First-principles data

- CH3N(CH3)CH2CH2NCH2 adsorbed on Co/Si-terminated CoSi2(110): r2SCAN+rVV10//rev-vdW-DF2 (remark: the same calculation in rev-vdW-DF2 missed its lab check) adsorption energy (negative if bound) -2.97 eV, formation energy (against CH4(g), NH3(g) and H2(g)) 4.01 eV
- underdense amorphous InGaZnO₄ of density 5.53 g/cm³, O atom (neighbours Ga at 1.84 Å (which has 3 O), Ga at 1.84 Å (4 O), Zn at 2.04 Å (5 O); 2.45 Å from the defect) at an O vacancy with one H 2.3 Å away (charge 0; as H on metal; the missing O was bonded to 1 Ga and 2 Zn; the metals nearest to the vacant site are Ga at 1.6 Å, Zn at 2.0 Å, Zn at 2.7 Å, Ga at 3.0 Å and Ga at 3.7 Å): r2SCAN (remark: not checked against measurements; a learned potential made the glass; the structure isn't a minimum in HSE06; it may ionize in a larger cell; this form is never the stable one in HSE06) isotropic ¹⁷O hyperfine coupling -40.3 MHz, principal ¹⁷O hyperfine value (smallest in size) -31.2 MHz, principal ¹⁷O hyperfine value (middle in size) -31.6 MHz, principal ¹⁷O hyperfine value (largest in size) -58.2 MHz
- bond cleavage in adsorbed MoO(OH)Br₂ yielding MoO₂Br₂* + H* on the Mo/Si termination of tetragonal MoSi₂(110): rev-vdW-DF2 (remark: this method missed its lab check) activation barrier from the adsorbed reactant 0.84 eV
- clean Ir(111) surface, loss peak (mostly the symmetric C-H stretch of CH3 bonded to C) in the infrared difference spectrum (after less before, reacting groups only, field normal to the surface, 20 cm-1 line width) of the step ZnEt* → Zn* + Et* (earlier: ZnEt2 dissociates at its bond to Et), cell area 1.0 nm²: r2SCAN+rVV10 (remark: not checked against measurements; noisy force constants; the product may have lower forms) infrared intensity lost (per cell, as that of one line of the same height) 2.7 km/mol
- otherwise clean Ge(001)-(2×1) surface, reaction PH* → P* + H* (decomposition of an adsorbed fragment; the group's H moves to a surface Ge atom that is two bonds from its site) bridging the two atoms of one dimer (Ge and Ge), 2.56 nm² surface cell: transition-state theory on rev-vdW-DF2//r2SCAN+rVV10 (remark: r2SCAN+rVV10 missed its lab check on barriers; other bonds change too; the surface rearranged as it relaxed) log10 of the rate constant of crossing the barrier in s⁻¹ (300 °C) 4.4, log10 of the rate constant of crossing the barrier in s⁻¹ (400 °C) 5.7, log10 of the rate constant of crossing the barrier in s⁻¹ (500 °C) 6.6
- alpha-quartz silicon(IV) oxide, nearest-neighbor Mg_Si–S_O pair, charge +1, spin 1/2, about C1 symmetry, nucleus: O with 1 Si at 1.57 Å and 1 Mg at 1.84 Å, 3.06 Å from the atom with the most spin: r2SCAN on HSE06 geometries (remark: this charge is never the stable one; in a test radical the isotropic part was over 25% off the all-electron value) isotropic ¹⁷O hyperfine coupling a -5.32 MHz, axial ¹⁷O hyperfine coupling b (A∥ = a + 2b) -1.72 MHz
- cubic Mo (molybdenum) (Im3̄m, No. 229), kink in a ledge lying along [1̄11] on the (211) surface plane, Mo atom with coordination number 11 (cutoff 3.25 Å) on the unreconstructed (15 5 8) vicinal surface, kink spacing 8.1 Å, terrace width 10.6 Å: PBEsol outward displacement from the bulk site (normal to the vicinal surface) -0.04 Å, mean change in its bond lengths from the bulk -1.1 %, centre of its occupied d states (relative to the Fermi level) -2.36 eV
- β-Si₃N₄(0001) functionalized with 6.0 OH and 6.0 NH per square nanometer, reaction O-H* + WF6 → O-WF5* + HF (first ligand exchange), 1.50 nm² supercell: HSE06-D3(BJ)//r2SCAN+rVV10 with a ωB97M-V cluster correction (remark: not checked against measurements; includes a rearrangement of the surface; other bonds change too) adsorption energy before reaction (negative if bound) -0.64 eV
- tin-doped wurtzite ZnO (2.08% of the cation sites) with 2.08% compensating cation vacancies, 0 GPa, Zn₄₆SnO₄₈ quasirandom supercell, single configuration, one polar domain: LDA (remark: not checked against measurements; the gap is narrow, which makes responses unsure) piezoelectric constant e33 1.46 C/m², piezoelectric constant e31 -0.57 C/m², piezoelectric constant e15 -0.50 C/m², piezoelectric constant e31,f of a clamped film -1.36 C/m²
- 4H-carborundum, nearest-neighbor C_Si–Mg_Si pair, 4H polytype, charge +1, spin 3/2, on the hexagonal site of Si and the quasi-cubic site of Si, about Cs symmetry, nucleus: C with 3 Si at 1.85 to 1.87 Å, with the most spin: r2SCAN on HSE06 geometries net spin on the atom (in its Voronoi cell) 0.726 electrons
- monoclinic HfO2 (P21/c), Sr on Hf's site next to interstitial Li, charge 0, spin 1/2, about C1 symmetry, nucleus: Sr with 7 O at 2.27 to 2.52 Å, part of the defect, 4.43 Å from the atom with the most spin: DD-PBE0 on HSE06 geometries (remark: this charge is never the stable one) quadrupole coupling eQVzz/h of ⁸⁷Sr 81.1 MHz, net spin on the atom (in its Voronoi cell) 0.010 electrons
- an extra S atom in amorphous MoN, mean over cells: r2SCAN (remark: not checked against measurements; a most stable site has a host atom moved to another place, and a lower one may have been missed; a cell of the glass isn't fully settled; a learned potential made the glass) zero-point correction to the solution energy at the most stable site (from triplet S2 gas) 0.03 eV